formula; system; method; remark; energy change from the stoichiometric interface (relative to O2 at 0 K, uncorrected) [eV per O removed]
short-circuited TiN(111)/ZrO2(001)/TiN(111) capacitor with a polar Pca2_1 film and Ti-terminated electrodes; 8 cation planes thick, rock-salt TiN strained to fit the film, abrupt single-domain model, polarization counted from cubic fluorite, with 1/2 O removed for each outermost cation at its top interface, polarized away from the top interface; spin-polarized r2SCAN+rVV10 on geometries relaxed without spin; "not checked against measurements; includes any change in the interface's reconstruction"; 5.49